According to r2SCAN, InSbSe (C2/m) has a shear modulus of 11 GPa and a Young's modulus of 29 GPa.
At the r²SCAN+rVV10 level, potassium gadolinium chloride (K2GdCl5) (Pnma) shows a shear modulus of 14 GPa and a Young's modulus of 36 GPa.
At the r²SCAN+rVV10 level, CdClF (P4/nmm) shows a shear modulus of 17 GPa and a Young's modulus of 45 GPa.
At the r2SCAN level, NaPt5Be4 (P4/mmm) shows a shear modulus of 72 GPa and a Young's modulus of 187 GPa.
At the PBEsol level, LiPtGe (Pnma) shows a shear modulus of 28 GPa and a Young's modulus of 76 GPa.
At the r2SCAN level, Li4Ta3NbO12 (R3) shows a shear modulus of 86 GPa and a Young's modulus of 211 GPa.
According to r2SCAN, YTa2Al4 (I4/mmm) has a shear modulus of 90 GPa and a Young's modulus of 219 GPa.
According to r2SCAN, intermetallic Pr3Rh7Pd2 (R-3m) has a shear modulus of 56 GPa and a Young's modulus of 150 GPa.
At the r2SCAN level, rubidium calcium silver telluride (RbCaAg2Te4) (I4mm) shows a shear modulus of 14 GPa and a Young's modulus of 37 GPa.
At the r2SCAN level, holmium cadmium hydride (Ho2CdH2) (I4/mmm) shows a shear modulus of 45 GPa and a Young's modulus of 113 GPa.
According to r²SCAN+U, MnBO3 (C2/c) has a shear modulus of 76 GPa and a Young's modulus of 196 GPa.
According to r²SCAN+rVV10, half-Heusler TaRhSn has a shear modulus of 78 GPa and a Young's modulus of 205 GPa.